Simulation summary

| compound | symmetry | method | zero-frequency second-order non-linear optical coefficient d of the powder [pm/V] | maximum static SHG coefficient for parallel polarizations [pm/V] |
|---|---|---|---|---|
| BaBeSn2S6 | P1 | r2SCAN, static, by perturbation theory | 18.72 | 32.21 |
| orthorhombic potassium thioantimonate | - | r2SCAN, static, by perturbation theory | 8.12 | 12.80 |
| AlLiS4Zn2 | I-42m, No. 121 | r2SCAN, static, by perturbation theory | 5.36 | 7.33 |
| lithium metaborate | I-42d, No. 122 | r2SCAN, static, by perturbation theory | 0.54 | 0.74 |
| BLiO6Si2 | P1, No. 1 | r2SCAN, static, by perturbation theory | 0.37 | 0.53 |
| orthorhombic BeSiN2 | Pna21 | r2SCAN, static, by perturbation theory | 1.11 | 1.36 |